## RuTe2 in Pa-3, Te vacancy
DD-RSH-CAM results
(2+/1+) charge transition level above the VBM: 0.20 eV
(2+/1+) charge transition level below the CBM: 0.39 eV
(1+/0) charge transition level above the VBM: 0.42 eV
(1+/0) charge transition level below the CBM: 0.16 eV

## orthorhombic Mg2PaOsO8 in Cmmm
r²SCAN shifted to the HSE06 gap results
linear absorption coefficient (direct transitions, 589 nm): 33 per μm